{"formula": "CdZnS2", "sg": "No. 160", "case": "-2.4% axial strain in the [0001] direction", "xc": "r2SCAN", "unit cell dimension a [Å]": 3.998, "lattice parameter c [Å]": 19.24, "ρ [g/cm3]": 4.525, "average nearest-neighbor distance ⟨dNN⟩ [Å]": 2.375, "min. Zn–1NN distance [Å]": 2.304, "maximum first-shell bond length around zinc [Å]": 2.398}